Cr<sub>3</sub>MnGaAl(110) surface (space group P4mm), t<sub>film</sub> = 8.2 Å | GGA-PBEsol (remark: doubtful) | E<sub>surf</sub> 2.32 J/m2
iron platinum(11-20) surface (space group R-3m), t<sub>film</sub> = 5.4 Å | SevenNet-l3i5 (machine-learned potential) | E<sub>surf</sub> 2.05 J/m2